hydroxylated monoclinic ZrO2(-111), with 4.5 bridging OH per nm², loss peak (mostly the O-H stretch of OH bonded to Hf and two Zr) in the infrared difference spectrum (after less before, reacting groups only, field normal to the surface, 20 cm-1 line width) of the step O-HfCl3* + H2O → O-HfCl2(OH)* + HCl (earlier: HfCl4 binds at O-H and loses Cl as HCl), 1.3 nm² cell
functional: r2SCAN+rVV10
remark: not checked against measurements; the product may have lower forms
per-cell reduction in infrared intensity IIR, from peak height as a single-line equivalent: 6.1 km/mol

vapor-phase ligand metathesis of AlH2Cl with SiH4 giving AlH3 and SiH3Cl
functional: r2SCAN-D4//ωB97X-D3(BJ)
remark: not checked against measurements
enthalpy change from reactants to products at 298 K: 80.1 kJ/mol

AlN(10-10) terminated by Al–NH2 and N–H groups (one per surface Al and N, respectively), reaction N-AlEt2* + NH2 → N-AlEt(CH2CH2)* + NH3 (hydrogen abstraction by a radical; following N-H* + AlEt3 → N-AlEt2* + C2H6; the grafted Al is bonded to one N and one NH2 of the surface), lateral cell size 0.93 nm²
functional: rev-vdW-DF2//r2SCAN+rVV10
remark: not checked against measurements
E(separated products) − E(separated reactants): -0.73 eV
net energy change for adsorption plus surface reaction, starting from separated reactants and excluding product desorption: -1.13 eV
energy cost of releasing the product molecule from the surface into the gas phase: 0.40 eV

ordered Hf0.5Zr0.5O2 (P-1), Pt(Hf) defect, ordered alloy, chemical potentials referenced to the elemental phases
functional: rev-vdW-DF2 with HSE06 band edges
remark: not checked against measurements
formation energy with the Fermi level at midgap: 10.22 eV
q minimizing the formation energy E_f(q) at EF = Eg/2 above the VBM: 0.00 e

sapphire (Al2O3), nearest-neighbor Cu(i)–Ga(Al) pair, charge +3, spin 1, about C1 symmetry, nucleus: Cu with 6 O at 1.90 to 1.92 Å and 1 Al at 2.28 Å, part of the defect and with the most spin
functional: HSE
remark: transition-metal guests' couplings missed their lab check; the orbital term is left out, and may be large
⁶³Cu anisotropic hyperfine constant b (A∥ = a + 2b): -8.64 MHz

diamond (C), Re(C) defect, charge 0, spin 1/2, about D2d symmetry, nucleus: C with 4 C at 1.52 to 1.54 Å, 5.06 Å from the atom with the most spin, mean of 4 alike
functional: r2SCAN on HSE06 geometries
net unpaired spin inside the atomic Voronoi polyhedron: 0.002 electrons

solid In2(C10H22N2O2)(iPr)4 (C10H22N2O2 has SMILES CC(C)(C)N([O-])CCN([O-])C(C)(C)C), molecular crystal, SG P21/c, 4 f.u./primitive cell, hypothetical packing modeled on the Ga analog
functional: PBE0-D4//rev-vdW-DF2
remark: the same calculation in rev-vdW-DF2 missed its lab check on differences between like compounds; the real compound may be bridged, and far less volatile
electronic sublimation energy (no vibrational corrections): 118.7 kJ/mol
heat of sublimation at 298 K (approximated as static energy − 2RT): 113.8 kJ/mol
dispersion component (D4) of the static energy of sublimation: 140.3 kJ/mol

Ge(111) with a single hydrogen atom chemisorbed on each first-layer germanium atom, etch step (*Ge)SiF3 → *GeF + SiF2(g) (SiF2 leaving), 1.25 nm² slab model
functional: RPBE//r2SCAN+rVV10
remark: r2SCAN+rVV10 missed its lab check on barriers; the saddle may be that of another motion
energy barrier: 2.35 eV
ΔE‡_rev (adsorbed products → TS): -0.01 eV
overall activation barrier including desorption (largest uphill energy difference from any state to a later one): 2.36 eV

zinc blende ZnS, Ge(S) defect
functional: r²SCAN
remark: the spin is unsure; this charge state isn't settled
local magnetic moment on the Ge atom in charge state 0, within its PAW sphere: 0.53 Bohr magnetons

cubic CdTe, Zn(Cd) defect, lowest-energy structure taken separately for each charge
functional: HSE
remark: not checked against measurements
change in defect formation energy at -1.5% volumetric strain under hydrostatic deformation, charge state 0: -52 meV
change in defect formation energy at +1.5% volumetric strain under hydrostatic deformation, charge state 0: 50 meV
ΔE_form (-2% biaxial strain, (001) plane, q = 0): -47 meV
ΔE_form (+2% biaxial strain, (001) plane, q = 0): 50 meV
formation energy relative to the unstrained crystal at -1% strain under [110] uniaxial stress, defect charge 0: -12 meV
formation energy relative to the unstrained crystal at +1% strain under [110] uniaxial stress, defect charge 0: 12 meV

h-BN (P63/mmc), Si on B's site next to a vacancy of B, at the measured lattice, charge -1, spin 1/2, about C1 symmetry, nucleus: N with 3 B at 1.44 to 1.47 Å, 2.44 Å from the atom with the most spin
functional: PBEsol on HSE06 geometries
isotropic hyperfine parameter A_iso of ¹⁴N: 9.90 MHz
nitrogen-14 anisotropic hyperfine parameter (A∥ − a)/2: 1.79 MHz
¹⁴N nuclear quadrupole coupling constant: 0.10 MHz
net unpaired spin inside the atomic Voronoi polyhedron: 0.029 electrons

amorphous In-Ga oxide (In:Ga = 1:5), O atom (bonded to 1 In and 2 Ga; 3.09 Å from the defect) at interstitial H (charge +1; as a hydroxyl; nearest metals Ga at 2.5 Å, Ga at 2.6 Å, In at 2.8 Å, Ga at 2.8 Å and Ga at 2.8 Å)
functional: r²SCAN
remark: such values missed their lab check; a learned potential made the glass; includes a lasting rearrangement of the glass
electric quadrupole coupling constant C_Q of the O-17 nucleus: 6.00 MHz
asymmetry ηQ of the quadrupole coupling tensor: 0.08

intermediate on the gas-phase ligand-exchange pathway ZrF4 + Al(N(CH3)2)3 -> Zr(N(CH3)2)F3 + Al(N(CH3)2)2F, total spin 0, having both the existing and the new bonds
functional: ωB97X-D3(BJ)
entropy difference ΔS vs. free reactants (298 K, 1 bar): -176.5 J/(mol K)
length of the extra zirconium-nitrogen bond connecting the two reaction partners: 2.38 angstrom
MBO of the extra Zr–N bond between the two reactants: 0.41
total Hirshfeld charge of the reactant 1 fragment: -0.25 e

(101) surface of α-cristobalite SiO2 with a single-silanol density of 4.9 nm⁻², O atom (in C5CrO5; bonded to C; accepting an H bond from O; one of 4 alike) of the adsorbed product of the step Cr(CO)6 → Cr(CO)5* + CO, surface coverage 0.61 nm⁻²
functional: HSE06 ΔSCF on r2SCAN+rVV10 geometries
remark: its lab check passed, but had no case like this; the product may have lower forms
EB(O 1s) (adsorbate-free surface E_vac = 0, calibrated to one experimental line): 538.82 eV
O 1s chemical shift referenced to the substrate's own O 1s line: 0.87 eV

a 5-layer stack of H-MoTe2 in AbA BcB CaC AbA CaC stacking, sites lettered from the bottom, anions in capitals
functional: r2SCAN+rVV10
unit-cell parameter frozen at the single-layer value: 3.536 angstrom

Al(Me-amd)Cl2/RuAl(110) (Al/Ru termination), Me-amd: N,N'-dimethylacetamidinate
functional: rev-vdW-DF2
ΔZPVE on adsorption: 0 eV
Bader charge on the adsorbate (net): -0.14 e
change in work function due to adsorption of one adsorbate per 1.01 nm²: -0.59 eV
highest harmonic vibrational frequency of the adsorbate: 3053 1/cm